First-principles data

Q: What does DFT-r2SCAN give for the Ni-Rh-Zn-Ga compound NiRh4ZnGa2 in P4/mmm?
A: The cell volume per atom is 13 Å³/atom.